Crystal; Space group; Theory; Result
CuAuSn3; P-1; r2SCAN; "Au NQCC (absolute value) 80.8 MHz; highest Au NQR frequency 40.8 MHz"
KHg2InSe4; I222; r²SCAN+rVV10; "Hg NQCC (absolute value) 577 MHz; highest Hg NQR frequency 289 MHz"
MgNbPt6; #123; r2SCAN; "Nb NQCC (absolute value) 0.572 MHz; highest Nb NQR frequency 0.095 MHz"
KHgScBr6; #163; r²SCAN+rVV10; "Hg NQCC (absolute value) 8.92 MHz; highest Hg NQR frequency 4.46 MHz"